Within hybrid DFT (HSE06), Hf$_{7}$Zr$_{8}$GeO$_{32}$ (#111) (no spin) is found to have a mass density of 8.05 g cm⁻³.
Within DFT (r2SCAN), LiCuO$_{2}$ (#12) is found to have a mass density of 4.58 g cm⁻³, a signed distance to the hull of all other phases (positive above) of 26 meV per atom and an energy of cohesion of 4.04 eV per atom.
Within r²SCAN+rVV10, RuSb$_{4}$ (#14) is found to have a mass density of 7.78 g cm⁻³, an energy of cohesion of 3.61 eV per atom and a density of states at the Fermi energy of 0.309 per eV per atom.
LaZnSi$_{3}$ (#107) was studied in DFT (PBEsol), where its mass density equals 5.20 g cm⁻³, its signed distance to the hull of all other phases (positive above) equals 97 meV per atom and its density of states at the Fermi energy equals 0.36 per eV per atom.
Cu6AgAu6 (I4/mmm) was studied in DFT (r2SCAN), where its mass density equals 14.48 g cm⁻³, its signed distance to the hull of all other phases (positive above) equals 10 meV per atom, its energy of cohesion equals 3.65 eV per atom and its density of states at the Fermi energy equals 0.28 per eV per atom.
Within DFT (r2SCAN), CaSiAs$_{2}$ (#122) is found to have a mass density of 3.75 g cm⁻³, a signed distance to the hull of all other phases (positive above) of 74 meV per atom and an energy of cohesion of 3.81 eV per atom.
Within DFT (r2SCAN), CdGeN$_{2}$ (cadmium germanium nitride) (#33) is found to have a mass density of 6.74 g cm⁻³ and an energy of cohesion of 3.74 eV per atom.
Measurements on RaBr2 (Pnma) find a density of 5.79 g/cm³ (given as specific gravity). RaBr$_{2}$ (radium bromide) (#225) was studied in DFT (r2SCAN), where its mass density equals 5.18 g cm⁻³, its signed distance to the hull of all other phases (positive above) equals -869 meV per atom and its energy of cohesion equals 3.87 eV per atom.